formula & symmetry & case & method & mean atomic volume [Å^3/atom] \\
\hline
2H-tungsten ditelluride & P6₃/mmc, #194 & under uniaxial strain of -1% in the [0001] direction & r2SCAN+rVV10 & 25.6 \\
MgSe₂Zn & P4̄m2, #115 & 2/2 superlattice & PET-OMAD-S (machine-learned potential) & 24.2 \\